ScAsS [P4/nmm] / r2SCAN meta-GGA / heat of formation -1.5 eV atom⁻¹
Al2Ta4O13 [C2/m] / DFT (PBE) / heat of formation -2.9 eV atom⁻¹
orthorhombic Hf₂Al₃ [Fdd2] / r2SCAN meta-GGA / heat of formation -0.5 eV atom⁻¹
NiAs-type CrTe / DFT (PBE) / heat of formation 0.0 eV atom⁻¹
orthorhombic AlOCl [Pca2₁] / r2SCAN+D4 / heat of formation -2.6 eV atom⁻¹; vs experimental value: AlOCl (orthorhombic): formation enthalpy = -793.3 kJ/mol (298 K)
orthorhombic RuP₄ [C222₁] / r2SCAN meta-GGA / heat of formation -0.5 eV atom⁻¹
tetragonal Rb₂RuBr₄F₂ [I4/mmm] / r2SCAN+rVV10 / heat of formation -1.6 eV atom⁻¹
β-Ni₂P₂O₇ / r2SCAN+rVV10 / heat of formation -2.0 eV atom⁻¹
Al3V(OH)12 [P1] / r2SCAN+rVV10 / heat of formation -1.8 eV atom⁻¹
monoclinic SrCrSiO₄ [C2/c] / r2SCAN meta-GGA / heat of formation -2.8 eV atom⁻¹
Li3AuS2 [Ibam] / r2SCAN meta-GGA / heat of formation -1.2 eV atom⁻¹
orthorhombic Na₂MgI₄ [Pnma] / r2SCAN meta-GGA / heat of formation -1.4 eV atom⁻¹
tetragonal Ca₂Bi [I4/mmm] / r2SCAN meta-GGA / heat of formation -0.9 eV atom⁻¹
FeCrO4F [C2/c] / r2SCAN+U / heat of formation -1.8 eV atom⁻¹
orthorhombic Cs₂Cu₂SnS₄ [C222] / HSEsol / heat of formation -0.8 eV atom⁻¹
tetragonal SrMgFeH₅ [I4/mmm] / r2SCAN meta-GGA / heat of formation -0.4 eV atom⁻¹
Cs7Fe2F11 [Cmmm] / r2SCAN+U / heat of formation -2.8 eV atom⁻¹
orthorhombic LaSeCl [Pnma] / DFT (PBE) / heat of formation -2.2 eV atom⁻¹
orthorhombic K₂MgBeP₂ [Ibam] / r2SCAN meta-GGA / heat of formation -0.6 eV atom⁻¹
hexagonal Ti₃Al₄ [P-6m2] / r2SCAN meta-GGA / heat of formation -0.3 eV atom⁻¹
monoclinic Eu₂AlF₇ [C2/m] / DFT (PBE) / heat of formation -3.7 eV atom⁻¹
monoclinic UNpTiO₆ [Pc] / r2SCAN meta-GGA / heat of formation -3.5 eV atom⁻¹
tetragonal Cs₃CrO₄F [I4/mcm] / r2SCAN meta-GGA / heat of formation -2.3 eV atom⁻¹
Ta5WSe3 [Pmmn] / r2SCAN+rVV10 / heat of formation -0.5 eV atom⁻¹